First-principles data

CaMg2Cu3As3 in R3m, rhombohedral
functional: hybrid DFT (HSE06)
net magnetization: 0.00 μB/atom

MnFe2P2 in I4/mmm, tetragonal
functional: DFT (r2SCAN)
net magnetization: 0.75 μB/atom

NdCrO4 in I41/amd
functional: r2SCAN+U
remark: 4f moments left out
net magnetization: 0.00 μB/atom

Pa2OsAs in R-3m, rhombohedral
functional: DFT-PBEsol
net magnetization: 0.00 μB/atom

Sc2W3Os2Ir in P4/mmm
functional: DFT (r2SCAN)
net magnetization: 0.00 μB/atom

CsScHfO4 in P21/m, monoclinic
functional: DFT (r2SCAN)
net magnetization: 0.00 μB/atom

LaClF2 in Cmcm, orthorhombic
functional: DFT (r2SCAN)
net magnetization: 0.00 μB/atom

Al2SiCN2 in R3m, rhombohedral
functional: DFT (r2SCAN)
net magnetization: 0.00 μB/atom

Li3Ni4TiO8 in C2/m, monoclinic
functional: DFT (r2SCAN)
net magnetization: 0.19 μB/atom

lead(II) oxide (PbO) in Pmn21, orthorhombic
functional: r2SCAN+rVV10
net magnetization: 0.00 μB/atom

TbGa2 in P6/mmm, hexagonal
functional: DFT (r2SCAN)
remark: 4f moments left out
net magnetization: 0.00 μB/atom

Li3VO4 in P-43m
functional: r2SCAN+U
net magnetization: 0.00 μB/atom

LaPdSn in Pnma, orthorhombic
functional: DFT-PBE
net magnetization: 0.00 μB/atom

Mg3Cd3Mn2Te8 in P21/m, monoclinic
functional: r2SCAN+rVV10
net magnetization: 0.00 μB/atom

BaSc2OF6 in Cmmm, orthorhombic
functional: DFT (r2SCAN)
net magnetization: 0.00 μB/atom

Cd2SnS4 in Imma, orthorhombic
functional: r2SCAN+rVV10
net magnetization: 0.00 μB/atom

manganese(II) oxide (MnO) in P42/mnm, tetragonal
functional: r2SCAN+U+rVV10
net magnetization: 0.00 μB/atom

Be2VN3 in P-3m1, trigonal
functional: r2SCAN+rVV10
net magnetization: 0.00 μB/atom

MoTeSe in P21/m
functional: r2SCAN+D4
net magnetization: 0.00 μB/atom

FeV2Se4 in I41md, tetragonal
functional: DFT (r2SCAN)
net magnetization: 0.00 μB/atom

La2CrO2Br4 in P21, monoclinic
functional: r2SCAN+U
net magnetization: 0.00 μB/atom

TlLa2Cl7 in R3, rhombohedral
functional: hybrid DFT (HSE06)
net magnetization: 0.00 μB/atom

In(OH)2F in Cc, monoclinic
functional: r2SCAN+rVV10
net magnetization: 0.00 μB/atom

KYPt2As2 in P63/mmc, hexagonal
functional: DFT (r2SCAN)
net magnetization: 0.00 μB/atom